{"formula": "RbFeGaF6", "sg": "P312", "case": "under +1.2% shear between [0001] and [1-100]", "xc": "PBEsol+SOC", "magnetic moment per atom [μB per atom]": 0.44}
{"formula": "SrCu2O3", "sg": "Pmmn", "xc": "MS0", "N(E) within ~0.4 eV of EF [states/eV per atom]": 0.292}